Computed values

* Fe6NiPt (P4/mmm), -1.5% uniaxial strain along [110]: PBEsol calculated band-gap energy 0.00 eV